1. HfVO4 (#14): DFT (r2SCAN) (remark: doubtful: the average over energy may be far from the value at the Fermi level itself, and can even change the other way) density of states within about 0.4 eV of the Fermi level 0.270 states/eV per atom
2. LiW2O4 (#227): DFT (r2SCAN) density of states within about 0.4 eV of the Fermi level 0.383 states/eV per atom
3. HfTi3Si8 (#21), -1% (001) biaxial strain: DFT-LDA density of states within about 0.4 eV of the Fermi level 0.327 states/eV per atom, energy relative to the unstrained cell 3.764 meV/atom, mean in-plane stress, positive in tension -4.021 GPa
4. In3B3P5As (P3m1): DFT (PBE) density of states within about 0.4 eV of the Fermi level 0.119 states/eV per atom
5. W3MnCo4P4 (#6), +1.6% biaxial strain parallel to (010), zero out-of-plane strain: DFT (PBEsol) density of states within about 0.4 eV of the Fermi level 0.719 states/eV per atom, spin polarisation near the Fermi level -2.22 %, largest spin moment on one atom 2.832 μB
6. Mo3ReS8 (#187), external pressure of 1.5 GPa: PBE+D3(BJ) density of states within about 0.4 eV of the Fermi level 0.248 states/eV per atom
7. TaW2Mo2C5 (#156), P3m1 ordering, 17% unlike pairs: DFT (PBEsol) density of states within about 0.4 eV of the Fermi level 0.290 states/eV per atom, energy relative to the P3m1 order with 7% unlike pairs 0.057 meV/atom
8. Nb4RuAlC2 (P-3m1), +2.25% shear strain between [0001] and [11-20]: DFT-LDA density of states within about 0.4 eV of the Fermi level 0.483 states/eV per atom, energy relative to the unstrained cell 2.068 meV/atom, shear stress 2.185 GPa
9. YbC6 (#194), -1.5% (0001) biaxial strain: DFT (r2SCAN) density of states within about 0.4 eV of the Fermi level 0.306 states/eV per atom, energy relative to the unstrained cell 11.98 meV/atom, mean in-plane stress, positive in tension -12.59 GPa
10. alpha-SnO, relaxed from Cmce form 2: r²SCAN+rVV10 density of states within about 0.4 eV of the Fermi level 0.042 states/eV per atom, energy relative to the Cmce (form 1) structure -148.5 meV/atom
11. W4Se3Te5 (#6), +0.5% (001) biaxial strain: PBE+D3(BJ) density of states within about 0.4 eV of the Fermi level 0.272 states/eV per atom, energy relative to the unstrained cell 0.627 meV/atom, mean in-plane stress, positive in tension 0.964 GPa
12. MnFe2Pt9 (#123): AM05 density of states within about 0.4 eV of the Fermi level 0.966 states/eV per atom, spin polarisation near the Fermi level -20.98 %, largest spin moment on one atom 3.756 μB
13. TaAl5 (#167), uniaxial strain ∥ [0001]: +2.25%: DFT (r2SCAN) density of states within about 0.4 eV of the Fermi level 0.277 states/eV per atom
14. Ti2IrNiSi2 (#31), +3% (100) biaxial strain: DFT-LDA density of states within about 0.4 eV of the Fermi level 0.681 states/eV per atom
15. V2TaMoP4 (#187): DFT (PBE) density of states within about 0.4 eV of the Fermi level 0.417 states/eV per atom
16. Sn5SSe5Te4 (#156), in the unit cell of Pt5SSe5Te4: DFT (PBE) (remark: doubtful: the average over energy may be far from the value at the Fermi level itself, and can even change the other way) density of states within about 0.4 eV of the Fermi level 0.347 states/eV per atom